DFT results

Formula & Space group & System & Method & Remark & Result \\
\hline
AsS & C2/m & neutral F interstitial, 36-atom cell, As-rich & DFT-LDA & doubtful: it includes the strain energy of another functional's geometry & ΔE_f -2.90 eV \\
Cs₃PdH₅ & P4/mbm & neutral H vacancy defect (1-fold site), calculated in a cell of 36 atoms & mBEEF & - & total spin moment m_s of the cell 1 Bohr magnetons; maximum site-projected spin moment 0.333 Bohr magnetons \\